1. O in an interstitial site at the (110) twin boundary of MnP-structured NiSi, one solute atom per 0.68 nm²: RPBE (remark: not checked against measurements; the fracture surfaces are metastable) free-surface minus interface segregation energy per solute atom (Rice-Wang, negative = embrittling), with the most stable site on either fracture surface -2.22 eV
2. Cl at the Σ5 (210)[001] symmetric tilt grain boundary in bcc Mo, one solute atom per 0.89 nm²: r2SCAN (remark: only its sign was checked against measurements) free-surface minus interface segregation energy per solute atom (Rice-Wang, negative = embrittling), with the most stable site on either fracture surface -4.12 eV, ΔW_sep per unit area with the solute on its preferred fracture surface, at the most stable site -0.74 J/m^2
3. Si substituting for Ir at the Σ3 (112)[1-10] symmetric tilt grain boundary in CsCl-type IrAl, one solute atom per 0.88 nm²: r2SCAN (remark: not checked against measurements) free-surface minus interface segregation energy per solute atom (Rice-Wang, negative = embrittling), with the most stable site on either fracture surface -3.45 eV, ΔW_sep per unit area with the solute on its preferred fracture surface, at the most stable site -0.63 J/m^2, segregation energy at the free surface for the solute in its preferred site on either fracture surface, zero at a substitutional site in bulk IrAl (negative = segregates) -4.60 eV
4. P occupying Mo sites at the (211) twin boundary of C11b MoSi2, one solute atom per 0.85 nm²: RPBE (remark: not checked against measurements) free-surface minus interface segregation energy per solute atom (Rice-Wang, negative = embrittling), with the most stable site on either fracture surface -2.43 eV